hybrid DFT (HSE06) run on 4H-SiC, C_i, net spin 1 μB at charge +1 and 2 μB at charge 0 (remark: the spin is unsure; from an extrapolated curve; such barriers missed their lab check, and real ones can be far lower) finished: height of the crossing point above the initial-state minimum in the configuration coordinate diagram, hole capture at q = 0 = 0.88 eV
DD-r2SCAN run on monoclinic HfO2 in No. 14, nearest-neighbor H_i–N_i pair, net spin 0 μB at charge 0 and 1 μB at charge -1 (remark: a lower electronic state was found; one charge is never the lowest (negative U); from an extrapolated curve; such barriers missed their lab check, and real ones can be far lower) finished: classical e⁻ capture barrier (CCD curve crossing, q_initial = 0) = 0.16 eV, activation barrier for capture of an electron at charge 0, Marcus model = 0.07 eV
DFT (r2SCAN) run on α-quartz SiO2 in No. 154, Y_Si, net spin 2 μB at charge +1 and 1 μB at charge 0 (remark: it has rearranged away from the named sites; the same atoms are lower as another defect; from an extrapolated curve; such barriers missed their lab check, and real ones can be far lower) finished: height of the crossing point above the initial-state minimum in the configuration coordinate diagram, hole capture at q = 0 = 0.13 eV, Marcus barrier for hole capture in charge state 0 = 0.15 eV
HISS run on wurtzite GaN in No. 186, Pt_Ga, net spin 3 μB at charge 0 and 2 μB at charge -1 (remark: the carrier changes its orbital on the way; from an extrapolated curve; such barriers missed their lab check, and real ones can be far lower) finished: classical e⁻ capture barrier (CCD curve crossing, q_initial = 0) = 0.18 eV
DD-r2SCAN run on InGaZnO4 in No. 10, nearest-neighbor Sn_In–V_O pair, with its cations ordered, on the In site with 6 O neighbours at a mean 2.19 Å and the O site with 3 In + 1 Zn neighbours at a mean 2.12 Å, net spin 1 μB at charge +2 and 0 μB at charge +1 (remark: one charge is never the lowest (negative U); the pair isn't bound at some charges; such barriers missed their lab check, and real ones can be far lower) finished: classical e⁻ capture barrier (CCD curve crossing, q_initial = +2) = 0.10 eV, activation barrier for capture of an electron at charge +2, Marcus model = 0.05 eV, height of the crossing point above the initial-state minimum in the configuration coordinate diagram, hole capture at q = +1 = 0.55 eV, Marcus barrier for hole capture in charge state +1 = 0.57 eV
hybrid DFT (HSE06) run on ZB GaAs, Ni_Ga, net spin 3 μB at charge 0 and 2 μB at charge -1 (remark: a real capture probably passes through an excited state; from an extrapolated curve; such barriers missed their lab check, and real ones can be far lower) finished: classical e⁻ capture barrier (CCD curve crossing, q_initial = 0) = 2.05 eV, activation barrier for capture of an electron at charge 0, Marcus model = 2.02 eV, Marcus barrier for hole capture in charge state -1 = 0.00 eV
HISS run on β-Si3N4, C_i, net spin 0 μB at charge +4 and 1 μB at charge +3 (remark: an unsure charge correction; such barriers missed their lab check, and real ones can be far lower) finished: height of the crossing point above the initial-state minimum in the configuration coordinate diagram, hole capture at q = +3 = 0.17 eV, Marcus barrier for hole capture in charge state +3 = 0.15 eV
hybrid DFT (HSE06) run on Si-I, nearest-neighbor Pt_Si–Na_i pair, net spin 1 μB at charge +2 and 0 μB at charge +1 (remark: the spin is unsure; the pair isn't bound at some charges; one charge would lose its carrier to a band; the carrier changes its orbital on the way; such barriers missed their lab check, and real ones can be far lower) finished: height of the crossing point above the initial-state minimum in the configuration coordinate diagram, hole capture at q = +1 = 0.04 eV, Marcus barrier for hole capture in charge state +1 = 0.04 eV
HISS run on diamond-cubic Ge, Cr_Ge, net spin 2 μB at charge 0 and 3 μB at charge -1 (remark: may be a broken-symmetry spin state; the carrier changes its orbital on the way; from an extrapolated curve; such barriers missed their lab check, and real ones can be far lower) finished: classical e⁻ capture barrier (CCD curve crossing, q_initial = 0) = 0.49 eV, height of the crossing point above the initial-state minimum in the configuration coordinate diagram, hole capture at q = -1 = 0.17 eV
hybrid DFT (HSE06) run on α-Al2O3, H_i, net spin 0 μB at charge +1 and 1 μB at charge 0 (remark: one charge is never the lowest (negative U); one vibration describes it poorly; from an extrapolated curve; such barriers missed their lab check, and real ones can be far lower) finished: classical e⁻ capture barrier (CCD curve crossing, q_initial = +1) = 0.53 eV, activation barrier for capture of an electron at charge +1, Marcus model = 0.29 eV
DD-r2SCAN run on monoclinic Ga2O3, C_i, net spin 0 μB at charge 0 and 1 μB at charge -1, in a metastable form at charge 0 (remark: a lower electronic state was found; one vibration describes it poorly; such barriers missed their lab check, and real ones can be far lower) finished: classical e⁻ capture barrier (CCD curve crossing, q_initial = 0) = 1.86 eV
DFT (r2SCAN) run on zinc-blende GaP in No. 216, Au_Ga, net spin 1 μB at charge -1 and 0 μB at charge -2 (remark: such barriers missed their lab check, and real ones can be far lower) finished: classical e⁻ capture barrier (CCD curve crossing, q_initial = -1) = 1.90 eV, activation barrier for capture of an electron at charge -1, Marcus model = 1.56 eV, Marcus barrier for hole capture in charge state -2 = 1.01 eV